First-principles data

Tl2Mn2O7 [Fd-3m] was studied in r²SCAN, where its net moment equals 0.55 μB per atom. As measured, it has a saturation moment per atom of 0.498 μB (pyrochlore).
monoclinic BaCaI4 [P2/c] was studied in r²SCAN+rVV10, where its net moment equals 0.00 μB per atom.
rhombohedral Gd3InO6 [R-3] was studied in r²SCAN+rVV10, where its net moment equals 0.00 μB per atom.
double perovskite Sr2CaUO6 was studied in r²SCAN, where its net moment equals 0.00 μB per atom.
orthorhombic LaS3 [Cmcm] was studied in r²SCAN+D4, where its net moment equals 0.00 μB per atom.
Within r²SCAN+U, CaFe(CO3)2 [P-1] is found to have a net moment of 0.00 μB per atom.
Within r²SCAN, tetragonal Zr4Fe4Ge7 [I4/mmm] is found to have a net moment of 0.00 μB per atom.
Within r²SCAN, Ti2TaWB4 [Pmm2] is found to have a net moment of 0.00 μB per atom.
Sr16Cu7MoO28 [P1] was studied in r²SCAN+U (remark: the magnetic order is undecided), where its net moment equals 0.02 μB per atom.
tetragonal Hf2MoTl [P4/mmm] was studied in r²SCAN, where its net moment equals 0.00 μB per atom.
Within r²SCAN, cubic Ca2Ge [Fm-3m] is found to have a net moment of 0.00 μB per atom.
Within r²SCAN+rVV10, orthorhombic Ho4OsTe [Pnma] (remark: 4f moments left out) is found to have a net moment of 0.00 μB per atom.
Within r²SCAN, orthorhombic PuCuAl [Imma] is found to have a net moment of 0.00 μB per atom.
ThBi2 [P4/nmm] was studied in r²SCAN+rVV10, where its net moment equals 0.00 μB per atom.
rhombohedral Ba2La2MgTi3O12 [R-3m] was studied in r²SCAN, where its net moment equals 0.00 μB per atom.
Within r²SCAN+rVV10, orthorhombic ZrCuSn [Pnma] is found to have a net moment of 0.00 μB per atom.
Within r²SCAN, RbPaO3 [Pm-3m] is found to have a net moment of 0.00 μB per atom.
Hg4GeS6 [Cc] was studied in HSE, where its net moment equals 0.00 μB per atom.
Within r²SCAN+rVV10, nickeline (NiAs) is found to have a net moment of 0.00 μB per atom.
zircon-type NdCrO4 was studied in r²SCAN (remark: 4f moments left out; the magnetic order is undecided), where its net moment equals 0.17 μB per atom.
orthorhombic CaTi2O5 [Pmmn] was studied in HSE, where its net moment equals 0.00 μB per atom.
KAsSe2 [Cc] was studied in r²SCAN, where its net moment equals 0.00 μB per atom.
orthorhombic FeTe [Cmme] was studied in r²SCAN+rVV10, where its net moment equals 0.00 μB per atom.
Within GGA-PBEsol, orthorhombic KTiTaO5 [Pnma] is found to have a net moment of 0.00 μB per atom.